DFT results

polar orthorhombic (Pca21) ZrO2 with Sc on 6.25% of the cation sites and compensating vacancies on 1.56% of the O sites (clamped to the polar phase's (001) plane at 0% biaxial strain, in its own lowest orientation, one quasi-random Zr30Sc2O63 cell) was studied in r2SCAN+rVV10 (remark: not checked against measurements), where its computed band-gap energy (counting any defect levels) equals 3.79 eV.
SiCl$_{3}$CH$_{3}$* → CH$_{3}$* + SiCl$_{3}$* on Ru(0001) was studied in rev-vdW-DF2 (remark: this method missed its lab check; further bonds break past the saddle), where its intrinsic activation energy of the surface step, from the adsorbed reactant equals 0.47 eV and its E$_{a}$,app (from the gas-phase reactant) equals -0.19 eV.
Within r2SCAN ΔSCF on r2SCAN+rVV10 geometries, a surface Ga atom (bonded to 4 O, and to O of the adsorbate; 1.6 Å below the adsorbate-free surface's top heavy atom) beside reacted H2O (split into OH (on Ga and In) and H (on O)) on bare amorphous InGaZnO4 (coverage 0.86 per nm²) (remark: its lab check passed, but had no case like this; one small patch, and a learned potential made the glass; its calibration, in a metal, may not carry over; other products may be lower) is found to have a binding energy E$_{b}$ of the gallium 2p3/2 level with respect to the vacuum level of the surface without adsorbates (calibrated to one measured line) of 1124.04 eV.
isolated Ir atom on a suspended pristine GaSe monolayer was studied in rev-vdW-DF2 on r2SCAN+rVV10 geometries (remark: the same calculation in r2SCAN+rVV10 missed its lab check; may not be converged), where its relative energy of the permeation transition state (reference: isolated atom) equals -2.12 eV.
Within LDA on r2SCAN+rVV10 geometries, the 180° domain wall on (010) in polar orthorhombic (Pca21) ZrO2 (with the tetragonal pattern kept and the polar layers shifted by half a cell, strained across the polar axis by 0% along a and -1.5% along b) (remark: not checked against measurements) is found to have an E$_{DW}$ of 321 mJ/m² and a barrier for the whole wall to move one step, with oxygen staying in its cation tetrahedron of 43.3 mJ/m².
Within transition-state theory on HSE06-D3(BJ)//r2SCAN+rVV10, the reaction O-H* + HfCp(NMe2)3 → O-Hf(C5H5)(NMe2)2* + HNMe2 (HfCp(NMe2)3 = (cyclopentadienyl)tris(dimethylamido)hafnium) on a-HfO$_{2}$ (6.7 OH/nm²) (in-plane cell area 1.19 nm², pressure of the gas 10 Pa) (remark: r2SCAN+rVV10 missed its lab check on sticking probabilities; a lower path may exist; includes a rearrangement of the surface; one patch of a glass that a learned potential made) is found to have a log10 of the net turnover frequency in s⁻¹ at 150 °C, neglecting competing reactions of 4.1, a log10 of the net turnover frequency in s⁻¹ at 250 °C, neglecting competing reactions of 4.1, a log10 of the net turnover frequency in s⁻¹ at 350 °C, neglecting competing reactions of 4.0 and a log10 of the net turnover frequency in s⁻¹ at 450 °C, neglecting competing reactions of 3.9.
MoO2Cl2 adsorbed on a full inhibitor layer of CF3COOH (bound by CF3COOH + OH* → C2O2F3* + H2O; 3.6 per nm²) on a-Al$_{2}$O$_{3}$ (7.2 OH/nm²) (in-plane cell area 1.11 nm², pressure of the gas 10 Pa) was studied in transition-state theory on HSE06-D3(BJ)//r2SCAN+rVV10 (remark: not checked against measurements; one patch of a glass that a learned potential made; the slab has a lower form; with estimated vibrations), where its common logarithm of the fraction of sites occupied by the intact molecule at equilibrium at 400 °C, disregarding reactions equals -8.4.
Within r2SCAN+rVV10, the reaction Ru(tmm)(CO)3 → Ru(tmm)(CO)2* + CO* (Ru(tmm)(CO)3 = tricarbonyl(trimethylenemethane)ruthenium) at a full inhibitor layer of 3-hexyne (bound by hexyne → C6H9* + ½ H2; 3.3 per nm²) on bare Mo(110) surface (slab cell with a surface area of 1.54 nm²) (remark: not checked against measurements; from a constrained structure, not a true saddle) is found to have a ΔE$_{TS}$ (vs. separated reactants) of 1.39 eV, an activation barrier from the adsorbed state of 1.90 eV and a TS energy on the inhibited surface relative to that on the uninhibited surface, each at its best site of 6.74 eV.